DFT results

LaCo2AsN (space group Cmcm, no. 63) by GGA-PBEsol => density of states within about 0.4 eV of the Fermi energy 0.806 states/eV per atom, spin polarisation of the electronic states near the Fermi level -6.76 %, largest atomic spin magnetic moment 0.615 μB
Cs2CuAuBr6 (space group I4/mmm, no. 139) by r²SCAN => lattice parameter a 7.672 angstrom, c lattice constant 11.31 angstrom
Pd13Sn2 (space group P-1, no. 2), (001)-oriented surface, 15.4 Å film by HSE (remark: doubtful: it includes the strain energy of another functional's geometry) => specific surface energy 1.51 J m⁻²
NbReS4 (space group P-1), sheet, 1 layer by rVV10 => E_vac − E_VBM 6.00 eV
LaNi4In6 (space group I-42m, no. 121) by HISS => density of states within about 0.4 eV of the Fermi energy 0.335 states/eV per atom
Fr2NaFeCl6 (space group Fm-3m, no. 225), (110)-oriented surface, 7.3 Å film by HSE => calculated bandgap energy 3.27 eV
KNaGeO3 (space group Pna21, no. 33), neutral O vacancy (site 2 of 3), 48-atom cell by vdW-DF => calculated widest DOS gap near the Fermi level EF 2.694 eV, calculated E_LUMO − E_HOMO 2.694 eV
ThCd2 (space group P6/mmm, no. 191) by r2SCAN+SOC => calculated bandgap energy 0.00 eV
NiAl2, (100)-cut slab, about 13 Å thick ({111} on the underlying cubic axes), with In for the outermost Al by GGA-PBEsol (remark: doubtful: the cells may differ in a second way, such as a distortion that only some of them made, so their differences needn't come from the stated change) => workfunction 4.09 eV
Sr2AlGeP (space group P21/m), (010) surface, 8.5 Å film by HSE => calculated minimum direct band gap 0.608 eV
Ca4MoW2SeO16 (space group P2, no. 3) by mBJ => harmonic mean of the directional hole effective masses 3.040 m0
zinc-blende ZnS (space group F-43m, no. 216), Re replacing Zn, 6.25% Re by r²SCAN => lattice parameter a 5.388 angstrom, average distance from the dopant site to its 4 nearest neighbors 2.312 angstrom, volumetric strain based on volume per atom 0.076 %